Computed values

Task: estimate the transition-state theory on optB88-vdW//r²SCAN+rVV10 result for the reaction AlEt3 → AlEt2* + Et* (AlEt3 = triethylaluminium) on clean ruthenium (0001) surface (10 Pa gas pressure, 1.01 nm² cell) (remark: r2SCAN+rVV10 missed its lab check on sticking probabilities; an upper limit; no saddle was found; other bonds change too).
Answer: log10 of the net rate per site in s⁻¹ at 150 °C, ignoring competing reactions 4.4, log10 of the net rate per site in s⁻¹ at 250 °C, ignoring competing reactions 4.3, log10 of the net rate per site in s⁻¹ at 350 °C, ignoring competing reactions 4.3 and log10 of the net rate per site in s⁻¹ at 450 °C, ignoring competing reactions 2.5

Q: What does transition-state theory on HSE06-D3(BJ)//r²SCAN+rVV10 give for the reaction [C5H7O2]* + Hf(MeCp)2Me2 → Me* + [C5H7O2]Hf(MeCp)2Me (Hf(MeCp)2Me2 = dimethylbis(methylcyclopentadienyl)hafnium) at a full inhibitor layer of acetylacetone (enol) (bound by Hacac + NH2* → C5H7O2* + NH3; 3.4 per nm²) on amorphous Si3N4 with 4.3 NH2 and 4.3 NH per nm² (1.16 nm² cell, gas at 10 Pa) (remark: not checked against measurements; from a constrained structure, not a true saddle; its edge-sharing tetrahedra may be unusually reactive; one patch of a glass that a learned potential made; the final products' energy is unknown; the slab has a lower form; with estimated vibrations)?
A: The log10 of the net rate per site in s⁻¹ at 150 °C, ignoring competing reactions is -47.4, the log10 of the net rate per site in s⁻¹ at 250 °C, ignoring competing reactions is -39.0 and the log10 of the net rate per site in s⁻¹ at 350 °C, ignoring competing reactions is -33.2.

Q: What does transition-state theory on HSE06-D3(BJ)//r²SCAN+rVV10 give for the reaction O-H* + SiH3Cl → O-SiH2Cl* + H2 on OH-terminated amorphous SiO₂ (4.1 OH nm⁻²) (10 Pa gas pressure, 1.45 nm² cell) (remark: r2SCAN+rVV10 missed its lab check on sticking probabilities; one patch of a glass that a learned potential made; the slab has a lower form; with estimated vibrations)?
A: The log10 of the net rate per site in s⁻¹ at 150 °C, ignoring competing reactions is -7.5, the log10 of the net rate per site in s⁻¹ at 250 °C, ignoring competing reactions is -5.9, the log10 of the net rate per site in s⁻¹ at 350 °C, ignoring competing reactions is -4.9 and the log10 of the net rate per site in s⁻¹ at 450 °C, ignoring competing reactions is -4.1.

Task: estimate the transition-state theory on rev-vdW-DF2//r²SCAN+rVV10 result for the reaction C3H7Si* → C3H7* + Si* at a full inhibitor layer of trichloro(propyl)silane (bound by Si(nPr)Cl3 → SiC3H7* + 3 Cl*; 2.0 per nm²) on clean molybdenum (110) surface (A = 1.54 nm² per cell) (remark: r2SCAN+rVV10 missed its lab check on layers' densities and losses; other bonds change too; the product can fall back, so it assumes a further step that takes 1 s; the products may lie far above their lowest places).
Answer: log10 of the net rate per site in s⁻¹ at 150 °C, ignoring competing reactions -15.5, log10 of the net rate per site in s⁻¹ at 250 °C, ignoring competing reactions -12.5, log10 of the net rate per site in s⁻¹ at 350 °C, ignoring competing reactions -10.5 and log10 of the net rate per site in s⁻¹ at 450 °C, ignoring competing reactions -9.1

Q: What does transition-state theory on ωB97M-V//r²SCAN+rVV10 give for the reaction O-H* + HfCpCl3 → O-HfCl3* + CpH (HfCpCl3 = trichloro(cyclopentadienyl)hafnium) at a full inhibitor layer of (dimethylamino)trimethylsilane (bound by SiMe3(NMe2) + H* → SiC3H9* + C2H7N; 2.5 per nm²) on OH-terminated amorphous HfO₂ (6.7 OH nm⁻²) (10 Pa gas pressure, 1.19 nm² cell) (remark: not checked against measurements; one patch of a glass that a learned potential made; with estimated vibrations)?
A: The log10 of the net rate per site in s⁻¹ at 150 °C, ignoring competing reactions is -11.2, the log10 of the net rate per site in s⁻¹ at 250 °C, ignoring competing reactions is -9.5 and the log10 of the net rate per site in s⁻¹ at 350 °C, ignoring competing reactions is -8.2.

Q: What does transition-state theory on optB88-vdW//r²SCAN+rVV10 give for the reaction MoOF4 → MoF4* + O* at a full inhibitor layer of bis(dimethylamino)dimethylsilane (bound by SiMe2(NMe2)2 → SiC4H12N* + C2H6N*; 1.3 per nm²) on clean tungsten (110) surface (10 Pa gas pressure, 1.48 nm² cell) (remark: not checked against measurements; from a constrained structure, not a true saddle; the top may be a constrained point on the way into the layer; with estimated vibrations)?
A: The log10 of the net rate per site in s⁻¹ at 250 °C, ignoring competing reactions is 4.2, the log10 of the net rate per site in s⁻¹ at 400 °C, ignoring competing reactions is 4.2 and the log10 of the net rate per site in s⁻¹ at 550 °C, ignoring competing reactions is 2.1.

Task: estimate the transition-state theory on HSE06-D3(BJ)//r²SCAN+rVV10 result for the reaction [C2H5O]* + Mo(PhEt)2 → [C2H5O]Mo(PhEt)* + PhEt (Mo(PhEt)2 = bis(ethylbenzene)molybdenum) at a full inhibitor layer of ethanol (bound by EtOH + OH* → C2H5O* + H2O; 5.4 per nm²) on OH-terminated amorphous Al₂O₃ (7.2 OH nm⁻²) (10 Pa gas pressure, 1.11 nm² cell) (remark: not checked against measurements; an unconfirmed saddle; crowded by its periodic images; one patch of a glass that a learned potential made; the separated products may be too high; the slab has a lower form; with estimated vibrations).
Answer: log10 of the net rate per site in s⁻¹ at 150 °C, ignoring competing reactions -29.9, log10 of the net rate per site in s⁻¹ at 250 °C, ignoring competing reactions -24.6 and log10 of the net rate per site in s⁻¹ at 350 °C, ignoring competing reactions -21.0

Q: What does transition-state theory on rev-vdW-DF2//r²SCAN+rVV10 give for the reaction HfCp(NMe2)3 → C11H22HfN3* + H* (by C-H scission; HfCp(NMe2)3 = (cyclopentadienyl)tris(dimethylamido)hafnium) at a full inhibitor layer of 3-hexyne (bound by hexyne → C6H9* + ½ H2; 2.7 per nm²) on clean copper (111) surface (10 Pa gas pressure, 1.48 nm² cell) (remark: not checked against measurements; a product has no bond to the surface, and might desorb; an unconfirmed saddle; assumes that the H is carried off; the inhibitors move aside, over an unknown barrier; with estimated vibrations)?
A: The log10 of the net rate per site in s⁻¹ at 150 °C, ignoring competing reactions is -13.9, the log10 of the net rate per site in s⁻¹ at 250 °C, ignoring competing reactions is -11.8 and the log10 of the net rate per site in s⁻¹ at 350 °C, ignoring competing reactions is -10.3.